crystal & symmetry & theory & result \\
\hline
TiSnN2H2 & P4mm & DFT-PBEsol & computed bandgap energy 0.00 eV \\
AlBNP & C2/m & DFT (LDA) & volume per atom 12.4 Å³ per atom \\